Calculated properties

Formula & Symmetry & Case & Method & Remark & Bader charge of V (on the site nearest the fault plane) [e] & Distance from V to its nearest atom (on the site nearest the fault plane) [Å] & Bader charge of V (far from the fault) [e] & Distance from V to its nearest atom (far from the fault) [Å] \\
\hline
Si & Fd-3m & V substituting for Si at an intrinsic stacking fault (ISF) on (111), charge state +1 & r²SCAN & the charge may not stay on the guest; the cell has no gap, so the charge may not stay on the guest & 0.94 & 2.449 & 0.92 & 2.438 \\